Calculated properties

Task: estimate the PET-OMat-S (machine-learned potential) result for ordered PbS0.25Te0.75 (R-3m, #166) (25% unlike-species pairs, R3m ordering).
Answer: energy relative to the R-3m order -0.087 meV/atom

Q: What does r2SCAN+D3(BJ) give for ordered NiTe0.5Se1.5 (Pm, #6) (remark: doubtful: the cells may differ in a second way, such as a distortion that only some of them made, so their differences needn't come from the stated change)?
A: The energy relative to the R-3m order is -32.52 meV/atom.

Q: What does DFT (r2SCAN) give for IrCo2AgAl4 (C2/m, #12) (chemically ordered, C2/m) (remark: doubtful: it includes the strain energy of another functional's geometry)?
A: The energy relative to the R-3m order is -7.913 meV/atom.

Q: What does hybrid DFT (HSE06) give for NaTbO2 (Imma, #74) (remark: doubtful: it includes the strain energy of another functional's geometry)?
A: The energy relative to the R-3m order is 81.62 meV/atom.